Calculated properties

Al incorporated on the Zr sublattice (Al_{Zr}) in zirconium(IV) molybdate (ZrMo2O8) (#12) (defect formation energy minimized over growth conditions) was studied in r2SCAN+rVV10 with HSE06 band edges (remark: further charges may be stable), where its E_f(q = +3, EF = E_VBM) equals -1.00 eV and its E_f(q = +2, EF = E_VBM) equals 0.07 eV.